crystal, system, theory, remark, result
a-SiO₂ surface at a free OH coverage of 1.4 per nm², "one impact of a neutral 25 eV Cl atom, normally incident, aimed 0.34 Å from O at depth 0.6 Å and 1.46 Å from Si at depth 1.2 Å, substrate temperature 0 K, depths relative to the highest substrate atom, negative above it", r2SCAN molecular dynamics, "the slab is thin for this impact; one trajectory, not a mean; a learned potential made the glass", projectile depth in the 0.8 fs snapshot -2.66 Å; projectile depth in the 6.2 fs snapshot -2.03 Å; projectile depth in the 11.5 fs snapshot -1.40 Å; projectile depth in the 17.2 fs snapshot -0.78 Å; projectile depth in the 22 fs snapshot -0.34 Å; projectile depth in the 25 fs snapshot -0.14 Å
amorphous InGaZnO4 of low density (4.75 g/cm³), "O atom (neighbours Ga at 1.85 Å (which has 4 O), Ga at 1.91 Å (4 O), In at 2.32 Å (6 O); 3.11 Å from the defect) at an O vacancy with one H 4.1 Å away (charge 0; as H on metal; the missing O was bonded to 1 In and 2 Ga; the metals nearest to the vacant site are In at 1.7 Å, Ga at 2.3 Å, Zn at 2.3 Å, Zn at 3.8 Å and Ga at 3.8 Å)", HSE06 on r2SCAN geometries, not checked against measurements; a learned potential made the glass; this form is never the stable one in HSE06, ¹⁷O isotropic hyperfine coupling constant -68.8 MHz; smallest-magnitude principal value of the ¹⁷O hyperfine tensor -58.1 MHz; intermediate-magnitude principal value of the ¹⁷O hyperfine tensor -59.1 MHz; principal value of A(¹⁷O) with the largest magnitude -89.3 MHz